Computed values

1. Ni6In2BiSb (Pmm2): PET-OMat-S (machine-learned potential) bulk modulus B0 117 GPa
2. Sc3In2GaN6 (P2/m): PET-MAD-S 1.6 (machine-learned potential) bulk modulus B0 204 GPa
3. tetragonal PbSn5La8 (I-4): MACE-MPA-0 (machine-learned potential) bulk modulus B0 37 GPa
4. zinc blende gallium monoarsenide (F-43m): revPBE bulk modulus B0 52 GPa; vs expt.: bulk modulus 74.8 GPa (single crystal, 300 K, from single-crystal elastic constants)